{"compound": "gaseous OsS2", "system": "name: osmium disulfide", "method": "ωB97X-D3(BJ)", "distance from central Os to ligand S [Å]": 2.042, "S–Os–S valence angle [deg]": 122}